Simulation summary

DFT-r2SCAN run on face-centered cubic Au finished: density of states within about 0.2 eV of the Fermi level = 0.271 states/eV per atom, mean Fermi velocity = 14.22 10⁵ m/s, shear modulus (Hill average) = 18.80 GPa, Young's modulus (Hill average) = 54.20 GPa, elastic constant C11 = 169.7 GPa, elastic constant C12 = 147.4 GPa; vs measured: shear modulus = 27 GPa (approximate value), Young's modulus = 78 GPa (fcc), C11 = 191 GPa (cubic, single crystal, 298 K, adiabatic), C12 = 157 GPa (fcc, single crystal, 298 K)
DFT-PBEsol run on NaLaTe2 in R-3m finished: mean electron effective mass = 0.46 m_e
DFT (LDA) run on ordered Si0.5Ge0.5 in P3m1 finished: volume = 21 Å³/atom
DFT-r2SCAN run on Al2B4N5As in Cm (remark: doubtful: the gap is so narrow that the bands may be crossed or inverted) finished: theoretical smallest direct gap = 0.713 eV
DFT (LDA) run on NiCo5Pd2 in P3m1, biaxial ε∥ = +1.5%, (0001) plane finished: density of states within about 0.2 eV of the Fermi level = 1.037 states/eV per atom, spin polarisation near the Fermi level = -51.59 %, largest spin moment on one atom = 1.694 μB, energy relative to the unstrained cell = 7.282 meV/atom, mean in-plane stress, positive in tension = 6.731 GPa
DFT-r2SCAN run on NaLaRu2O6 in P4/mmm, at the lattice parameters of NaLaSn2O6 finished: density of states within about 0.2 eV of the Fermi level = 0.237 states/eV per atom, spin polarisation near the Fermi level = -73.47 %, largest spin moment on one atom = 1.488 μB
DFT-PBE run on ordered Zr0.5Ti0.5PtSi2 in Pm finished: lattice constant a = 5.256 Å, lattice constant b = 4.053 Å, lattice constant c = 5.748 Å, density = 8.702 g/cm³, mean distance to the nearest neighbour = 2.574 Å, β of the conventional cell = 90.23 °
DFT-PBE run on Nd2Zn3Tl3 in Pmmm, biaxial ε∥ = +0.8%, (010) plane finished: longest distance from Zn to its first shell of neighbours = 3.419 Å, strain normal to the (010) plane = -0.916 %
r²SCAN+rVV10 run on MnI2 in C2/m finished: net magnetic moment = 0.0 μB/atom
LAK run on RuNiAl2 in P4/mmm, biaxial ε∥ = +1.6%, (001) plane finished: volume = 13 Å³/atom
MACE-MPA-0 (machine-learned potential) run on FeNiCdZn in Pmm2 finished: formation energy = 0.2 eV/atom
DFT-PBEsol run on ordered Ba0.5Sr0.5NbO3 in Fm-3m finished: formation energy = -3.0 eV/atom
DFT-PBE run on double perovskite La2CrFeO6 in R-3 (remark: not the ground state) finished: density of states within about 0.2 eV of the Fermi level = 0.620 states/eV per atom, spin polarisation near the Fermi level = 11.29 %, largest spin moment on one atom = 3.840 μB
mBJ run on PbAl2TiO6 in P4/mmm, external pressure of 5 GPa (remark: doubtful) finished: mean electron effective mass = 1.09 m_e
DFT-PBE run on CrFeCN in P3m1 finished: volume = 10 Å³/atom
DFT-PBE run on TiNbRu4Al2 in R-3m, biaxial ε∥ = +1%, (0001) plane finished: volume = 15 Å³/atom